MACE-MPA-0 (machine-learned potential) predicts that Rb2VCl4Br2 in I4/mmm has a K_0 of 8 GPa.
WC predicts that ZrAuGa in Pnma has an electronic density of states near the Fermi level (within about 0.4 eV) of 0.416 states/eV per atom.
mBEEF gives an Ag atom occupying a Ni lattice site in Ni2As in Fm-3m (1 in every 16 substituted) an electronic density of states near the Fermi level (within about 0.4 eV) of 0.784 states/eV per atom.
HSEsol predicts that a Zn4Al(0001) slab in R-3m (t_film = 10.9 Å) has an electronic density of states near the Fermi level (within about 0.2 eV) of 0.238 states/eV per atom.
r²SCAN predicts that a neutral Te-on-Pb antisite defect (site 1 of 5) in Pb4Se3Te in C2/m (32 atoms per supercell, pure elements as reference) has a ΔE_f of 2.2 eV.
GGA-PBEsol predicts that a Mn atom occupying a Fe lattice site in FeCo5 in P-62m (1 in every 6 substituted) (remark: doubtful) has a substitution energy of -0.2 eV.
r2SCAN+D3(BJ)-ATM predicts that a Cs2VF4(100) slab in I4/mmm (t_film = 10.6 Å) (remark: not the ground state; doubtful: it includes the strain energy of another functional's geometry) has a surface energy γ of 0.5 J/m^2.
MS-PBEl predicts that a Pb3S2Br2(110) slab in C2/m (t_film = 8.0 Å) (remark: doubtful: it includes the strain energy of another functional's geometry) has a surface energy γ of 0.2 J/m^2.
r2SCAN+SOC predicts that a neutral Ba-on-In antisite defect (site 3 of 3) in BaAg6In6 in C2/m (calculated in a cell of 26 atoms) has an electronic density of states near the Fermi level (within about 0.4 eV) of 0.336 states/eV per atom.
GGA-PBEsol gives a Ru atom occupying a Pt lattice site (next to 6 Te) in mitrofanovite Pt3Te4 (1 in every 12 substituted) a substitution energy of 1.0 eV.
HSE predicts that In substituting for Sn (site 2 of 3) in Pd5Sn7 in I4mm (1 in 21) has a substitution energy of -0.3 eV.
r2SCAN+D3(BJ) gives N substituting for O (site 6 of 8) in HfTi2GeO8 in Pmm2 (1 in 32) a substitution energy of 4.6 eV.